DFT (r2SCAN) predicts that a neutral N vacancy in Zr24OsW7N48 (Cm) (N-rich) has a formation enthalpy of 0.72 eV.
DFT (r2SCAN) gives Pd5Cd (C2/m) (remark: the magnetic order is undecided) a maximum magnetic moment on an individual atom of 0.19 Bohr magnetons, a magnetization of 0.08 T, a spin polarization ratio at the Fermi energy (absolute value) of 39 % and a min(E_non-FM) − EFM of 2 meV per magnetic atom.
r2SCANh gives RbMgAlH₆ (P3m1, no. 156) a volume per atom of 17.5 A^3/atom.
DFT (r2SCAN) predicts that Mn9Fe11Ge12 (C2/m) has a shear modulus G of 62 GPa and an E-modulus of 155 GPa.
r2SCAN+rVV10 gives RhCuZn₂Sb₂ (I-42d, no. 122) a volume per atom of 18.3 A^3/atom.
DFT (r2SCAN) gives ZrTe₂O₈ (P2/c, no. 13) a volume per atom of 12.9 A^3/atom.
DFT (r2SCAN) predicts that LaOs2GeSi (I4mm) has a bulk elastic modulus of 138 GPa.
Experimentally, CuI (F-43m) has a bulk modulus of 35.5 GPa. r2SCAN+rVV10 predicts that gamma-CuI (F-43m, no. 216) has a bulk elastic modulus of 47 GPa.
DFT (r2SCAN) predicts that BaAgCuGeS₄ (C2, no. 5) has a total magnetic moment per atom of 0.00 Bohr magnetons per atom.
DFT (r2SCAN) gives Cs4TiO4 (I-4) a formation enthalpy of -2.17 eV atom⁻¹.
As measured, MgTe (P63mc) has a band gap of 3.49 eV (β, wurtzite, direct). hybrid DFT (HSE06) gives wurtzite MgTe (P63mc) a calculated direct band gap of 3.32 eV and a calculated Eg (with SOC) of 3.03 eV.
DFT (r2SCAN) gives Ta₂CrFeC₃ (Cm, no. 8) a shear modulus G of 152 GPa and an E-modulus of 360 GPa.
DFT (r2SCAN) gives Sc2Nb3Si4 (P41212) a total magnetic moment per atom of 0.00 Bohr magnetons per atom.
DFT (r2SCAN) predicts that the (11-21) face of Na₃PtAg₂Sn₃ (P-62m, no. 189) has a surface energy γ of 0.59 J m⁻².
DFT (r2SCAN) gives In₃Si₂₃ (Pm-3n, no. 223) a density of 3.11 g/cm^3, a decomposition energy (negative if stable) of 126 meV/atom, a cohesive energy per atom of 4.28 eV atom⁻¹ and a DOS(EF) of 0.21 per eV per atom.
hybrid DFT (HSE06) predicts that Na12Fe12Te7SeO48 (R-3) has a calculated direct band gap of 3.74 eV and a calculated Eg (with SOC) of 3.67 eV.
r2SCAN+rVV10 gives CsTi₇Bi₃ (P-3m1, no. 164) a bulk elastic modulus of 46 GPa.
DFT (r2SCAN) gives a dilute O solute in ScHf₂N (C222₁, no. 20) an E_sol(O_N) of -6.50 eV, a ΔH_sol(O on N site) at saturation of 0.51 eV and a volume change per O atom substituting for N of -1.1 Å³.
DFT (r2SCAN) predicts that Al₂ZrO₅ (Cmcm, no. 63) has a total magnetic moment per atom of 0.00 Bohr magnetons per atom.
hybrid DFT (HSE06) predicts that Ag₂Au₄Ga₃Al₃O₁₂ (C2/m, no. 12) has a volume per atom of 11.6 A^3/atom.
DFT (r2SCAN) predicts that the (201) face of CeGe₇O₁₆ (P1, no. 1) (remark: perhaps lowered by a distortion) has a surface energy γ of 0.91 J m⁻².
DFT (r2SCAN) predicts that HgZn3P8 (Pc) has a formation enthalpy of -0.25 eV atom⁻¹.
hybrid DFT (HSE06) predicts that NaLiCuPO₄ (P6₂, no. 171) has a formation enthalpy of -1.94 eV atom⁻¹.
DFT (r2SCAN) gives NaTi2SnB3 (P-3m1) an average surface energy of the equilibrium crystal shape of 0.74 J m⁻², a percentage area of the main crystallographic form in the equilibrium habit of 72 %, a Wulff shape flatness of 4.81, a degree of elongation of the equilibrium particle shape of 1, a particle sphericity from the Wulff construction of 0.63 and an E_f of a 5 nm nanoparticle of -0.613 eV atom⁻¹.